Computed values

amorphous In-Ga mixed oxide with a molar In-to-Ga ratio of 3:1, In atom (with a share of the trapped electrons; neighbours O at 2.14, 2.19, 2.22 and 2.32 Å; nearest metal In at 2.96 Å; 2.68 Å from the defect) at interstitial H (charge -1; as a hydroxyl; nearest metals Ga at 2.4 Å, In at 2.6 Å, In at 2.7 Å, In at 2.8 Å and In at 2.9 Å) / r²SCAN (remark: such values missed their lab check, which had only other elements; a learned potential made the glass; metals trap two of the electrons, and in HSE06 such forms are almost never as stable as charge +1; includes a lasting rearrangement of the glass; the sign means little, as η is near 1) / quadrupole coupling constant C_Q of ¹¹⁵In: 269 MHz / quadrupolar asymmetry parameter η_Q: 0.83